First-principles data

Compound & Space group & System & Method & Remark & Result \\
\hline
Rb2SiH6 & Fm-3m & on the lattice of Cs2SiH6 & HSE06 & - & mean distance to the nearest neighbour 1.936 Å; mean distance from the Rb site to its 12 nearest neighbours 3.063 Å \\
monoclinic Ta4MoRuC2N4 & No. 8 & +1.5% (001) biaxial strain, out-of-plane dimension fixed & r2SCAN & - & mean distance to the nearest neighbour 2.054 Å; shortest distance from Ru to its first shell of neighbours 2.055 Å; longest distance from Ru to its first shell of neighbours 2.617 Å \\
karrooite (magnesium dititanate) & - & strained +3.6% in shear between [010] and [100] & r2SCAN & - & mean distance to the nearest neighbour 1.889 Å; shortest distance from O to its first shell of neighbours 1.812 Å; longest distance from O to its first shell of neighbours 2.194 Å \\
CdCr$_2$VO$_6$ & R3, No. 146 & +2% strain applied along the [11$\bar{2}$0] axis & r2SCAN & doubtful: the cells may differ in a second way, such as a distortion that only some of them made, so their differences needn't come from the stated change & mean distance to the nearest neighbour 1.951 Å; shortest distance from O to its first shell of neighbours 1.832 Å \\
In$_2$BiTe & P4/mmm, No. 123 & lattice parameters set to In$_2$BiSe values & r2SCAN & - & mean distance to the nearest neighbour 3.015 Å; mean distance from the Te site to its 6 nearest neighbours 3.036 Å \\
PtPd$_3$Ge$_2$ & P$\bar{6}$m2, No. 187 & lattice parameters set to PtNi$_3$Ge$_2$ values & r2SCAN & - & mean distance to the nearest neighbour 2.450 Å; mean distance from the Pd site to its first shell of neighbours 2.672 Å \\
Mn2RhSe4 & C2/m & spins 120° spiral & PBEsol & - & mean distance to the nearest neighbour 2.457 Å \\
Hf$_3$Pb & Cmcm, No. 63 & lattice parameters set to Hf$_3$Sn values & r2SCAN & - & mean distance to the nearest neighbour 3.032 Å; mean distance from the Pb site to its 12 nearest neighbours 3.122 Å \\
B3 beryllium telluride & - & +1.6% biaxial strain in (111), no Poisson relaxation & HSE06 & - & mean distance to the nearest neighbour 2.449 Å; shortest distance from Be to its first shell of neighbours 2.449 Å; longest distance from Be to its first shell of neighbours 2.469 Å \\
LaCoSb & I4$_1$md, No. 109 & lattice parameters set to LaCoAs values & r2SCAN & - & mean distance to the nearest neighbour 2.601 Å; mean distance from the Sb site to its 3 nearest neighbours 2.375 Å \\
MgAg$_2$F$_8$ & I422, No. 97 & lattice parameters set to MgCu$_2$F$_8$ values & HSE06 & - & mean distance to the nearest neighbour 1.917 Å; mean distance from the Ag site to its 4 nearest neighbours 1.898 Å \\
Hf$_3$Si$_3$N$_8$ & C2, No. 5 & +1% biaxial strain in (001), no Poisson relaxation & r2SCAN & - & mean distance to the nearest neighbour 1.801 Å; shortest distance from Si to its first shell of neighbours 1.698 Å; longest distance from Si to its first shell of neighbours 1.867 Å \\